Crystal; Space group; Method; Density ρ [g/cm^3]; ΔE vs. competing phases [meV/atom]; Cohesive energy per atom [eV/atom]
orthorhombic TlAgHgTe₂; Pnma; r2SCAN+rVV10; 8.60; 10; 2.46